CrMnNbNiTi (P4/mmm) by r²SCAN -> formation energy -0.07 eV per atom
C2Re3W (P-3m1) by r²SCAN -> formation energy -0.07 eV per atom
GeMn8 (I4/mmm) by r²SCAN -> formation energy -0.04 eV per atom
Au2IrO5Pt2 (Pmn21), spin polarization neglected by r²SCAN -> formation energy -0.46 eV per atom
AcBiPt (F-43m) by r²SCAN -> formation energy -1.08 eV per atom
AgSbSe (P-1) by r²SCAN+rVV10 -> formation energy -0.08 eV per atom
Cu2TaO4 (I41/amd) by r²SCAN -> formation energy -1.70 eV per atom
Fe5Pd (P4/mmm) by r²SCAN -> formation energy -0.04 eV per atom
N3Zn5 (P-3m1) by r²SCAN -> formation energy 0.01 eV per atom
CuNiSi2 (Cmm2) by r²SCAN -> formation energy -0.26 eV per atom
Pt3Sb5Ti (P21) by r²SCAN+rVV10 -> formation energy -0.53 eV per atom
NRb (C2/m) by r²SCAN -> formation energy -0.13 eV per atom
CrMgSi (P4/nmm) by GGA-PBEsol -> formation energy -0.12 eV per atom
O5RuTa (Cc) by r²SCAN+rVV10 -> formation energy -2.07 eV per atom
Co2CuFeO5 (P21/m) by r²SCAN+U -> formation energy -1.24 eV per atom
Zn2O (P-4m2) by r²SCAN -> formation energy -1.05 eV per atom
Ge2Pd (Pnnm) by r²SCAN -> formation energy -0.18 eV per atom
Hf2Fe17 (P63/mmc) by r²SCAN -> formation energy -0.01 eV per atom
GeNb2O5 (Pmmm) by r²SCAN -> formation energy -2.25 eV per atom
S8Sb2Sc2Sn (C2/m) by HSE06+D3 -> formation energy -1.02 eV per atom
CuF (I4/mmm) by r²SCAN -> formation energy -1.09 eV per atom
Fe6BeGa (I41/amd) by GGA-PBEsol -> formation energy -0.05 eV per atom
Co3Nb5 (P4/mmm) by r²SCAN -> formation energy -0.05 eV per atom
Mo2NbSc (Fm-3m) by r²SCAN -> formation energy 0.17 eV per atom
GaO6SbTi (Pbcn) by r²SCAN+rVV10 -> formation energy -2.37 eV per atom
GeO6Tc2 (P42/mnm) by r²SCANh -> formation energy -1.76 eV per atom
ordered CrAs0.5P0.5 (Pmmn) by r²SCAN -> formation energy -0.50 eV per atom
Au2Al3Si5 (Cmm2) by r²SCAN -> formation energy 0.22 eV per atom
Ba2Se5V2 (I4/mmm) by r²SCAN -> formation energy -1.28 eV per atom
NbSeF2 (P4/mmm) by r²SCAN+rVV10 -> formation energy -2.35 eV per atom
AlMn4Ti4 (R-3) by r²SCAN -> formation energy -0.18 eV per atom
HgS2Sr (R-3m) by r²SCAN+rVV10 -> formation energy -1.27 eV per atom